Relaxed structures from a DFT study of a Si vacancy near the interface of Al2O3 on 4H-SiC(0001)

They can include metastable forms and reference structures, such as a clean host or a free molecule. Learned potentials proposed many of the starting structures, and made any amorphous part.

A periodic cell (Al50C75H4O81Si74, charge -1, net moment 1 μB), relaxed in r2SCAN:
284
Lattice="11.0974 0 0 -0.4268 11.0892 0 0.2194 0.2714 24.2736" pbc="T T T"
C 8.193 0.794 0.11
C 10.369 3.079 0.182
C 7.337 3.752 0.192
C 4.303 4.438 0.183
C 6.495 6.664 0.229
C 0.451 8.207 0.215
C 5.594 9.632 0.188
C 0.064 0.084 0.309
C 5.191 1.52 0.327
C 3.445 7.52 0.304
C 8.684 8.911 0.271
C 2.601 10.478 0.316
C 2.237 2.33 0.404
C 1.319 5.237 0.378
C 9.478 5.978 0.422
Si 6.503 0.274 0.817
Si 8.646 2.527 0.752
Si 4.753 6.189 0.781
Si 6.896 8.408 0.813
Si 0.477 1.837 0.889
Si 5.642 3.268 0.859
Si 7.744 5.452 0.898
Si 1.718 7.016 0.882
Si 3.94 9.215 0.935
Si 0.882 9.897 0.905
Si 8.996 10.68 0.876
Si 3.522 1.069 1.021
Si 2.664 4.05 1.021
Si 10.729 4.735 1.042
Si 9.924 7.698 0.997
C 8.683 2.546 2.623
C 6.496 0.315 2.719
C 4.746 6.223 2.714
C 6.904 8.45 2.743
C 0.512 1.793 2.784
C 5.652 3.271 2.759
C 7.743 5.48 2.778
C 1.764 6.969 2.787
C 9.887 7.709 2.848
C 3.909 9.22 2.813
C 0.917 9.925 2.792
C 9.002 10.665 2.78
C 3.515 1.048 2.873
C 2.652 4.01 2.868
C 10.746 4.744 2.872
Si 1.781 0.557 3.434
Si 9.867 1.313 3.396
Si 7.03 2.043 3.377
Si 9.012 4.235 3.404
Si 6.035 4.993 3.4
Si 3.059 5.751 3.427
Si 8.161 7.21 3.413
Si 5.186 7.94 3.38
Si 2.195 8.696 3.426
Si 10.288 9.449 3.43
Si 7.274 10.191 3.436
Si 3.983 2.782 3.468
Si 0.93 3.502 3.463
Si 0.067 6.478 3.463
Si 4.422 10.923 3.472
C 1.784 0.555 5.318
C 9.765 1.327 5.284
C 4.027 2.759 5.349
C 0.924 3.494 5.337
C 8.962 4.246 5.28
C 6.019 5.031 5.29
C 3.037 5.727 5.32
C 0.036 6.461 5.339
C 8.144 7.236 5.305
C 5.153 7.929 5.29
C 2.171 8.687 5.316
C 10.245 9.461 5.314
C 7.124 10.236 5.39
C 4.505 10.894 5.405
Si 8.205 2.568 5.811
Si 3.542 1.04 5.948
Si 0.427 1.778 5.928
Si 2.661 3.983 5.946
Si 10.687 4.708 5.933
Si 7.719 5.498 5.915
Si 4.737 6.214 5.939
Si 1.748 6.948 5.949
Si 9.849 7.717 5.93
Si 6.84 8.435 5.943
Si 3.896 9.161 5.944
Si 0.883 9.926 5.934
Si 8.923 10.707 5.927
Si 5.785 3.305 6.036
C 5.915 10.986 6.087
C 6.407 0.226 7.627
C 3.446 1.033 7.819
C 0.452 1.764 7.811
C 8.511 2.498 7.779
C 2.599 3.989 7.83
C 10.686 4.716 7.817
C 7.716 5.476 7.81
C 4.727 6.209 7.835
C 1.736 6.934 7.835
C 9.846 7.699 7.809
C 6.848 8.411 7.827
C 3.862 9.151 7.834
C 0.886 9.897 7.819
C 8.982 10.65 7.805
C 5.57 3.284 7.896
Si 8.093 0.775 8.371
Si 5.169 1.516 8.384
Si 2.166 2.264 8.44
Si 10.225 2.973 8.397
Si 9.416 5.974 8.44
Si 8.554 8.922 8.438
Si 10.694 11.126 8.427
Si 7.294 3.76 8.47
Si 4.295 4.488 8.477
Si 1.3 5.203 8.451
Si 6.44 6.687 8.471
Si 3.442 7.43 8.467
Si 0.453 8.168 8.451
Si 5.57 9.634 8.456
Si 2.589 10.4 8.452
C 8.075 0.761 10.295
C 5.168 1.522 10.273
C 10.24 2.971 10.297
C 9.435 5.991 10.317
C 0.462 8.154 10.349
C 8.55 8.924 10.319
C 10.701 11.106 10.313
C 2.175 2.268 10.357
C 7.306 3.791 10.391
C 4.295 4.484 10.372
C 1.303 5.191 10.362
C 6.443 6.685 10.364
C 3.431 7.429 10.368
C 5.562 9.639 10.371
C 2.586 10.41 10.358
Si 3.471 1.052 10.942
Si 0.444 1.753 10.889
Si 8.528 2.481 10.877
Si 5.601 3.251 10.913
Si 10.664 4.708 10.929
Si 0.881 9.877 10.947
Si 8.966 10.647 10.889
Si 6.384 0.279 10.973
Si 2.594 3.99 10.957
Si 7.77 5.526 11.046
Si 4.738 6.209 10.974
Si 1.725 6.905 10.969
Si 9.837 7.712 10.959
Si 6.854 8.409 11.004
Si 3.852 9.152 10.96
H 0.46 1.712 12.367
O 8.421 2.398 12.548
O 10.571 4.649 12.516
H 4.703 6.201 12.469
O 9.047 10.734 12.529
O 6.17 0.345 12.611
O 3.618 1.146 12.624
O 5.587 3.169 12.592
O 2.738 4 12.644
O 1.808 6.861 12.638
O 9.733 7.893 12.618
O 6.898 8.28 12.607
O 3.73 9.248 12.619
O 0.867 9.687 12.597
O 8.006 5.691 12.682
Al 4.235 10.833 13.476
Al 3.988 2.889 13.556
Al 9.336 4.126 13.649
Al 8.108 7.427 13.56
Al 9.545 1.06 13.724
Al 6.891 2.341 13.731
Al 2.002 8.49 13.665
Al 10.153 9.445 13.677
Al 2.538 5.425 13.923
O 10.299 2.635 14.141
O 10.466 11.135 14.395
O 7.95 1.024 14.603
O 5.113 1.927 14.631
O 7.72 3.765 14.578
O 8.692 8.913 14.618
O 2.708 10.159 14.598
O 3.924 4.391 14.726
O 2.872 7.09 14.725
O 0.463 8.772 14.769
O 2.019 1.696 14.861
Al 1.082 11.066 14.854
Al 0.688 2.815 15.044
O 1.251 4.563 14.961
O 9.749 5.243 15.042
O 5.153 10.446 15.131
O 7.61 6.824 15.241
Al 7.927 5.134 15.72
Al 6.68 11.175 15.776
Al 0.122 5.503 15.976
Al 3.818 9.619 16.059
Al 4.734 1.385 16.25
Al 8.144 8.387 16.221
Al 4.434 4.4 16.41
Al 2.833 7.169 16.483
O 10.96 2.402 16.636
O 0.964 6.9 16.621
Al 0.367 8.628 16.591
O 0.584 10.688 16.607
O 6.228 4.385 16.751
O 4.526 8.008 16.826
O 2.304 8.889 16.838
O 6.395 1.385 16.89
O 7.363 10.015 16.901
O 3.468 11.126 17.02
O 4.047 2.782 17.135
O 9.703 8.47 17.151
O 8.88 5.066 17.31
O 3.247 5.54 17.259
Al 0.234 0.95 17.555
O 0.338 4.718 17.637
Al 6.849 2.95 17.691
O 7.292 7.448 17.715
Al 10.036 3.577 17.755
Al 1.919 10.444 17.851
O 8.529 2.629 18.087
Al 5.628 7.784 18.202
O 1.844 1.099 18.38
Al 1.875 5.177 18.411
Al 8.645 6.478 18.357
O 9.654 11.234 18.534
Al 3.278 2.119 18.581
O 0.584 9.084 18.622
Al 7.126 10.314 18.686
O 5.547 9.484 18.891
Al 9.903 9.079 18.985
O 10.634 2.63 19.241
O 2.378 3.562 19.194
O 2.714 9.988 19.334
Al 9.153 1.466 19.404
O 6.161 3.467 19.354
O 9.833 7.238 19.412
O 7.371 0.814 19.548
O 4.604 1.193 19.475
O 5.362 6.468 19.512
O 8.188 9.297 19.611
O 1.707 6.45 19.671
Al 4.315 10.475 19.679
O 8.14 5.51 19.76
Al 1.785 8.437 19.845
Al 6.479 5.123 19.945
Al 1.018 2.845 20.119
Al 5.923 2.058 20.46
O 3.367 8.127 20.642
Al 9.452 6.293 20.922
O 10.205 9.707 20.939
O 1.53 1.378 21.055
Al 4.442 6.902 21.065
O 9.629 1.159 21.197
O 0.709 4.204 21.177
Al 1.541 5.832 21.427
Al 8.522 9.188 21.414
O 4.516 10.333 21.441
Al 11.168 0.261 21.498
O 1.369 9.139 21.526
O 4.438 2.563 21.605
O 3.451 5.472 21.595
O -0.048 6.867 21.725
O 8.293 7.396 21.705
O 7.226 2.349 21.778
O 6.461 5.156 21.778
O 5.744 7.888 21.85
O 9.28 4.702 21.999
O 7.273 10.365 21.963
Al 3.002 1.45 22.146
Al 3.029 9.347 22.07
Al 8.274 0.945 22.385
Al 7.683 3.969 22.511
Al 0.01 8.538 22.547
Al 5.759 9.604 22.503
Al 3.962 4.075 22.634
Al 6.897 6.795 22.578
Al 10.883 4.226 22.726
O 3.543 8.064 23.149
O 9.371 9.142 23.121
O 2.773 10.975 23.058
O 0.38 0.322 23.154
O 2.636 2.822 23.198
O 1.274 5.282 23.212
H 5.374 1.781 23.507
H 9.747 6.303 23.608

A periodic cell (Al50C75H4O81Si74), relaxed in r2SCAN:
284
Lattice="11.0974 0 0 -0.4268 11.0892 0 0.2194 0.2714 24.2736" pbc="T T T"
C 8.188 0.803 0.118
C 10.361 3.087 0.191
C 7.332 3.76 0.197
C 4.301 4.446 0.183
C 6.492 6.675 0.231
C 0.446 8.214 0.211
C 5.592 9.644 0.199
C 0.06 0.091 0.307
C 5.188 1.527 0.329
C 3.444 7.532 0.31
C 8.68 8.919 0.274
C 2.597 10.486 0.311
C 2.235 2.338 0.395
C 1.314 5.245 0.373
C 9.474 5.986 0.422
Si 6.499 0.284 0.817
Si 8.639 2.535 0.751
Si 5.635 3.277 0.846
Si 4.751 6.2 0.778
Si 6.894 8.419 0.816
Si 0.475 1.843 0.879
Si 7.742 5.463 0.895
Si 1.714 7.026 0.875
Si 3.936 9.227 0.939
Si 0.879 9.902 0.898
Si 8.994 10.686 0.874
Si 3.514 1.073 1.012
Si 2.658 4.059 1.008
Si 10.725 4.746 1.038
Si 9.922 7.706 0.992
C 8.673 2.555 2.648
C 6.49 0.339 2.745
C 4.746 6.231 2.718
C 0.512 1.8 2.778
C 5.639 3.28 2.763
C 7.741 5.49 2.78
C 1.763 6.976 2.784
C 9.884 7.715 2.847
C 6.902 8.468 2.75
C 3.908 9.233 2.82
C 0.914 9.928 2.789
C 9.001 10.672 2.783
C 3.507 1.052 2.866
C 2.643 4.02 2.857
C 10.744 4.754 2.871
Si 7.007 2.079 3.349
Si 1.776 0.557 3.426
Si 9.879 1.311 3.377
Si 3.952 2.785 3.446
Si 9.018 4.257 3.401
Si 6.033 5.004 3.391
Si 3.056 5.759 3.421
Si 8.158 7.224 3.412
Si 5.185 7.95 3.381
Si 2.194 8.702 3.425
Si 10.287 9.452 3.427
Si 7.273 10.211 3.449
Si 0.926 3.51 3.455
Si 0.068 6.489 3.46
Si 4.412 10.934 3.486
C 1.78 0.545 5.313
C 9.808 1.313 5.277
C 3.962 2.746 5.33
C 0.917 3.498 5.33
C 8.984 4.258 5.284
C 6.03 4.989 5.29
C 3.039 5.726 5.316
C 0.042 6.471 5.336
C 8.137 7.24 5.305
C 5.157 7.925 5.29
C 2.172 8.689 5.317
C 10.239 9.46 5.313
C 7.112 10.284 5.399
C 4.504 10.901 5.419
Si 8.428 2.534 5.81
Si 0.46 1.778 5.931
Si 2.635 3.991 5.945
Si 10.706 4.728 5.935
Si 7.724 5.502 5.922
Si 4.739 6.207 5.941
Si 9.847 7.717 5.933
Si 0.88 9.918 5.938
Si 8.923 10.696 5.936
Si 3.521 1.021 5.952
Si 5.639 3.284 5.986
Si 1.753 6.954 5.95
Si 6.832 8.451 5.952
Si 3.897 9.157 5.955
C 5.892 10.99 6.127
C 6.397 0.199 7.646
C 8.508 2.492 7.743
C 3.444 1.023 7.819
C 0.456 1.758 7.808
C 5.591 3.246 7.839
C 2.601 3.979 7.824
C 10.692 4.715 7.814
C 7.72 5.47 7.805
C 4.733 6.196 7.829
C 1.739 6.928 7.833
C 9.846 7.695 7.808
C 6.85 8.406 7.828
C 3.862 9.139 7.838
C 0.885 9.89 7.819
C 8.981 10.646 7.807
Si 8.083 0.76 8.376
Si 5.171 1.49 8.392
Si 2.169 2.255 8.446
Si 10.236 2.972 8.391
Si 9.421 5.971 8.442
Si 8.555 8.915 8.445
Si 10.696 11.117 8.432
Si 7.296 3.756 8.454
Si 4.303 4.471 8.456
Si 1.307 5.199 8.455
Si 6.443 6.682 8.471
Si 3.442 7.418 8.471
Si 0.455 8.16 8.455
Si 5.567 9.616 8.471
Si 2.588 10.388 8.459
C 8.074 0.757 10.289
C 5.165 1.513 10.272
C 10.234 2.963 10.282
C 4.304 4.464 10.347
C 9.437 5.984 10.313
C 0.463 8.144 10.348
C 8.551 8.917 10.321
C 10.702 11.099 10.313
C 2.174 2.258 10.355
C 7.303 3.777 10.367
C 1.306 5.181 10.359
C 6.447 6.676 10.358
C 3.434 7.414 10.367
C 5.561 9.624 10.378
C 2.587 10.4 10.361
Si 3.47 1.042 10.948
Si 0.442 1.747 10.887
Si 8.524 2.473 10.877
Si 5.603 3.236 10.912
Si 10.665 4.7 10.925
Si 8.966 10.641 10.893
Si 6.381 0.266 10.974
Si 2.599 3.98 10.953
Si 7.772 5.517 11.04
Si 4.743 6.192 10.964
Si 1.726 6.895 10.973
Si 9.839 7.705 10.963
Si 6.854 8.398 11.009
Si 3.852 9.139 10.968
Si 0.882 9.866 10.951
H 0.45 1.721 12.364
O 8.416 2.402 12.541
O 10.572 4.633 12.509
H 4.71 6.166 12.457
O 9.043 10.734 12.528
O 6.165 0.327 12.606
O 3.62 1.139 12.625
O 5.59 3.166 12.585
O 2.749 3.998 12.634
O 1.809 6.851 12.638
O 9.734 7.884 12.618
O 6.897 8.264 12.608
O 3.727 9.234 12.622
O 0.866 9.674 12.596
O 8.007 5.677 12.673
Al 4.234 10.819 13.479
Al 3.988 2.886 13.562
Al 8.11 7.42 13.565
Al 9.549 1.053 13.731
Al 6.892 2.349 13.742
Al 9.338 4.123 13.652
Al 2.001 8.483 13.673
Al 10.161 9.435 13.684
Al 2.54 5.423 13.926
O 10.3 2.629 14.137
O 10.476 11.13 14.388
O 7.95 1.023 14.599
O 5.124 1.934 14.63
O 7.724 3.765 14.578
O 8.693 8.911 14.616
O 2.707 10.158 14.597
O 3.925 4.391 14.723
O 2.873 7.089 14.725
O 0.462 8.758 14.771
O 2.027 1.706 14.852
Al 1.09 11.077 14.86
Al 0.688 2.818 15.043
O 1.251 4.564 14.955
O 9.751 5.242 15.039
O 5.152 10.449 15.131
O 7.612 6.821 15.241
Al 7.927 5.133 15.724
Al 6.681 11.175 15.776
Al 0.124 5.504 15.975
Al 3.819 9.621 16.063
Al 4.74 1.386 16.249
Al 8.146 8.387 16.221
Al 4.439 4.403 16.408
Al 2.836 7.17 16.484
O 10.961 2.399 16.633
O 0.969 6.897 16.628
Al 0.37 8.625 16.595
O 0.587 10.694 16.606
O 6.233 4.386 16.748
O 4.528 8.011 16.824
O 2.305 8.891 16.839
O 6.4 1.385 16.891
O 7.365 10.016 16.901
O 3.469 11.13 17.02
O 4.052 2.784 17.132
O 9.704 8.47 17.149
O 8.884 5.066 17.31
O 3.253 5.541 17.258
Al 0.235 0.952 17.561
O 0.341 4.715 17.634
Al 6.852 2.952 17.689
O 7.295 7.449 17.714
Al 10.038 3.576 17.753
Al 1.92 10.447 17.852
O 8.532 2.628 18.087
Al 5.632 7.788 18.198
O 1.846 1.103 18.383
Al 1.877 5.18 18.405
Al 8.649 6.48 18.356
O 9.658 11.23 18.54
Al 3.281 2.123 18.577
O 0.583 9.089 18.622
Al 7.125 10.318 18.685
O 5.547 9.486 18.892
Al 9.9 9.084 18.979
O 10.637 2.626 19.238
O 2.382 3.566 19.195
O 2.716 9.987 19.334
Al 9.155 1.467 19.404
O 6.166 3.469 19.353
O 9.832 7.245 19.413
O 4.604 1.197 19.477
O 5.365 6.471 19.51
O 7.369 0.819 19.555
O 8.188 9.305 19.614
O 1.707 6.452 19.669
Al 4.316 10.48 19.677
O 8.142 5.514 19.763
Al 1.784 8.44 19.842
Al 6.481 5.126 19.941
Al 1.022 2.846 20.114
Al 5.932 2.056 20.453
O 3.363 8.129 20.649
Al 9.45 6.3 20.919
O 10.204 9.704 20.955
O 1.531 1.381 21.057
Al 4.443 6.904 21.055
O 9.63 1.162 21.2
O 0.707 4.203 21.177
Al 1.537 5.835 21.42
Al 8.515 9.193 21.414
O 4.513 10.34 21.442
Al 11.17 0.264 21.495
O 1.368 9.147 21.525
O 4.445 2.567 21.607
O 3.449 5.48 21.6
O -0.05 6.87 21.726
O 8.293 7.401 21.709
O 7.226 2.353 21.785
O 6.458 5.16 21.78
O 5.739 7.893 21.854
O 9.276 4.707 22.006
O 7.268 10.369 21.973
Al 3.008 1.455 22.136
Al 3.027 9.352 22.065
Al 8.273 0.949 22.382
Al 7.68 3.974 22.507
Al 0 8.549 22.532
Al 5.752 9.61 22.505
Al 3.966 4.079 22.623
Al 6.894 6.801 22.575
Al 10.878 4.227 22.721
O 9.362 9.148 23.128
O 2.772 10.982 23.059
O 0.371 0.329 23.154
O 2.638 2.827 23.192
O 1.265 5.283 23.212
O 3.551 8.087 23.159
H 5.374 1.784 23.509
H 9.745 6.311 23.608

A periodic cell (Al50C75H4O81Si74, charge -4), relaxed in r2SCAN:
284
Lattice="11.0974 0 0 -0.4268 11.0892 0 0.2194 0.2714 24.2736" pbc="T T T"
C 8.177 0.785 0.107
C 10.326 3.067 0.215
C 7.309 3.732 0.21
C 4.269 4.427 0.162
C 6.482 6.636 0.22
C 0.44 8.188 0.227
C 8.682 8.902 0.249
C 5.583 9.615 0.161
C 0.061 0.077 0.284
C 5.17 1.502 0.291
C 3.426 7.49 0.257
C 2.586 10.457 0.288
C 2.204 2.321 0.376
C 1.286 5.225 0.386
C 9.453 5.966 0.431
Si 6.48 0.254 0.834
Si 8.603 2.503 0.809
Si 4.735 6.172 0.781
Si 6.885 8.386 0.8
Si 0.453 1.826 0.905
Si 5.596 3.251 0.852
Si 7.723 5.431 0.928
Si 1.708 7 0.895
Si 3.928 9.185 0.904
Si 0.873 9.889 0.911
Si 9.003 10.675 0.86
Si 3.494 1.062 0.986
Si 2.632 4.039 1.016
Si 9.905 7.687 1.014
Si 10.698 4.726 1.072
C 6.471 0.282 2.708
C 8.604 2.504 2.701
C 5.585 3.258 2.724
C 4.732 6.21 2.704
C 6.9 8.421 2.687
C 9.031 10.664 2.728
C 3.47 1.058 2.806
C 0.491 1.795 2.782
C 2.61 4.02 2.849
C 7.726 5.453 2.798
C 1.748 6.962 2.783
C 3.896 9.186 2.751
C 0.918 9.916 2.785
C 10.708 4.731 2.89
C 9.873 7.7 2.853
Si 1.771 0.553 3.442
Si 9.855 1.288 3.399
Si 6.886 2.015 3.416
Si 3.916 2.771 3.439
Si 6.011 4.967 3.411
Si 3.046 5.751 3.428
Si 8.143 7.201 3.436
Si 5.188 7.947 3.362
Si 2.206 8.694 3.439
Si 10.287 9.444 3.447
Si 7.318 10.151 3.427
Si 0.904 3.501 3.473
Si 8.979 4.202 3.462
Si 0.055 6.471 3.478
Si 4.352 10.903 3.471
C 6.919 2.215 5.181
C 7.455 10.013 5.19
C 4.154 10.858 5.229
C 1.733 0.57 5.32
C 9.856 1.291 5.289
C 3.896 2.774 5.312
C 0.91 3.505 5.341
C 9.036 4.233 5.337
C 5.994 5.015 5.301
C 3.041 5.735 5.316
C 0.058 6.464 5.346
C 8.156 7.162 5.319
C 5.177 7.952 5.264
C 2.196 8.652 5.321
C 10.339 9.433 5.324
Si 3.506 1.011 5.902
Si 0.451 1.77 5.929
Si 8.52 2.486 5.899
Si 5.642 3.229 5.889
Si 2.629 3.995 5.93
Si 10.718 4.738 5.945
Si 7.727 5.454 5.92
Si 4.755 6.251 5.919
Si 1.762 6.959 5.944
Si 9.857 7.711 5.923
Si 6.89 8.483 5.894
Si 3.927 9.232 5.902
Si 0.935 9.912 5.926
Si 8.962 10.64 5.892
C 3.465 1.045 7.812
C 0.475 1.776 7.824
C 8.569 2.509 7.817
C 5.611 3.264 7.806
C 2.619 4 7.826
C 10.722 4.733 7.837
C 7.735 5.476 7.818
C 4.749 6.228 7.824
C 1.762 6.946 7.839
C 9.866 7.705 7.816
C 6.871 8.432 7.816
C 3.895 9.174 7.828
C 0.92 9.906 7.826
C 9.007 10.654 7.806
C 6.44 0.286 7.982
Si 8.092 0.768 8.408
Si 5.212 1.501 8.396
Si 2.199 2.263 8.428
Si 10.268 2.992 8.422
Si 7.309 3.756 8.435
Si 4.342 4.487 8.421
Si 1.334 5.221 8.45
Si 9.437 5.983 8.437
Si 6.466 6.717 8.447
Si 3.474 7.465 8.445
Si 0.477 8.182 8.441
Si 8.565 8.94 8.429
Si 5.61 9.706 8.44
Si 2.631 10.418 8.439
Si 10.712 11.126 8.416
C 5.155 1.575 10.322
C 10.274 2.993 10.321
C 4.327 4.493 10.337
C 9.46 5.999 10.326
C 8.571 8.936 10.333
C 10.73 11.117 10.32
C 8.147 0.787 10.37
C 2.191 2.284 10.363
C 7.324 3.789 10.379
C 1.332 5.208 10.37
C 6.471 6.694 10.362
C 3.454 7.443 10.365
C 0.486 8.168 10.358
C 5.582 9.63 10.424
C 2.617 10.429 10.375
Si 6.405 0.304 10.94
Si 0.47 1.763 10.89
Si 8.561 2.495 10.886
Si 5.617 3.265 10.91
Si 2.627 4.003 10.931
Si 10.697 4.725 10.939
Si 4.761 6.218 10.941
Si 0.911 9.896 10.941
Si 8.997 10.66 10.903
Si 3.491 1.08 10.954
Si 7.789 5.523 11.029
Si 1.755 6.921 10.957
Si 9.857 7.725 10.952
Si 6.868 8.418 11.016
Si 3.883 9.162 10.964
H 0.486 1.709 12.373
H 4.711 6.184 12.441
O 10.607 4.662 12.534
O 6.185 0.395 12.621
O 8.449 2.471 12.576
O 5.622 3.221 12.608
O 2.779 4.024 12.633
O 1.836 6.873 12.641
O 9.762 7.887 12.627
O 6.931 8.253 12.626
O 3.715 9.254 12.643
O 0.879 9.71 12.61
O 9.096 10.718 12.559
O 3.617 1.169 12.662
O 8.041 5.656 12.687
Al 4.037 2.925 13.53
Al 4.247 10.857 13.455
Al 9.323 4.118 13.611
Al 8.148 7.408 13.553
Al 2.041 8.516 13.639
Al 9.566 1.064 13.728
Al 6.9 2.339 13.713
Al 10.162 9.455 13.663
Al 2.554 5.445 13.895
O 10.312 2.639 14.147
O 10.457 11.137 14.441
O 7.967 1.027 14.607
O 5.125 1.964 14.646
O 7.722 3.755 14.612
O 8.721 8.898 14.629
O 2.718 10.163 14.623
O 3.933 4.413 14.73
O 2.888 7.101 14.73
O 0.487 8.801 14.776
O 2.002 1.665 14.927
Al 1.076 11.035 14.857
Al 0.696 2.812 15.045
O 1.272 4.561 14.959
O 9.758 5.233 15.039
O 5.15 10.474 15.142
O 7.625 6.819 15.246
Al 7.956 5.133 15.711
Al 6.682 11.193 15.776
Al 0.134 5.5 15.958
Al 3.818 9.625 16.061
Al 4.723 1.384 16.242
Al 8.144 8.386 16.217
Al 4.427 4.402 16.412
Al 2.834 7.172 16.481
O 10.945 2.415 16.64
O 0.962 6.905 16.61
Al 0.364 8.633 16.593
O 0.575 10.664 16.624
O 6.207 4.393 16.778
O 4.53 8.007 16.829
O 6.385 1.39 16.896
O 2.314 8.888 16.866
O 7.361 10.019 16.894
O 3.469 11.125 17.038
O 4.034 2.783 17.139
O 9.696 8.463 17.162
O 8.882 5.08 17.312
O 3.239 5.545 17.271
Al 0.222 0.948 17.529
O 0.336 4.726 17.631
Al 6.827 2.956 17.698
O 7.275 7.451 17.718
Al 10.025 3.589 17.751
Al 1.913 10.45 17.858
O 8.511 2.649 18.085
Al 5.613 7.781 18.223
O 1.829 1.112 18.355
Al 1.866 5.183 18.418
Al 8.629 6.485 18.36
O 9.636 11.258 18.514
Al 3.262 2.121 18.582
O 0.579 9.062 18.619
Al 7.121 10.315 18.68
O 5.533 9.494 18.88
Al 9.901 9.073 18.996
O 10.606 2.657 19.244
O 2.359 3.566 19.198
Al 9.135 1.479 19.398
O 6.137 3.469 19.364
O 9.82 7.229 19.421
O 2.671 10.035 19.371
O 7.37 0.813 19.531
O 4.594 1.195 19.47
O 5.343 6.473 19.535
O 8.176 9.286 19.598
O 1.682 6.447 19.684
Al 4.298 10.473 19.681
O 8.117 5.512 19.756
Al 1.775 8.426 19.841
Al 6.456 5.128 19.958
Al 0.991 2.856 20.121
Al 5.883 2.07 20.479
O 3.392 8.15 20.573
Al 9.427 6.281 20.931
O 10.199 9.742 20.877
O 1.506 1.376 21.015
Al 4.409 6.917 21.121
O 9.608 1.178 21.193
O 0.669 4.198 21.188
Al 1.503 5.818 21.445
Al 8.537 9.192 21.408
O 4.528 10.325 21.433
Al 11.141 0.272 21.488
O 1.358 9.063 21.528
O 4.395 2.56 21.595
O 3.411 5.466 21.585
O 11.017 6.847 21.73
O 8.28 7.401 21.701
O 7.196 2.347 21.774
O 6.448 5.153 21.781
O 5.745 7.894 21.851
O 7.286 10.369 21.943
O 9.249 4.693 22.002
Al 2.945 1.444 22.149
Al 3.024 9.337 22.053
Al 8.258 0.954 22.399
Al 7.655 3.959 22.54
Al 5.777 9.614 22.496
Al 3.914 4.067 22.637
Al 6.89 6.792 22.586
Al 0.024 8.486 22.593
Al 10.844 4.214 22.758
O 2.748 10.954 23.01
O 0.428 0.369 23.125
O 3.501 7.981 23.076
O 9.402 9.149 23.088
O 2.565 2.84 23.156
O 1.228 5.278 23.217
H 5.369 1.758 23.472
H 9.714 6.287 23.618
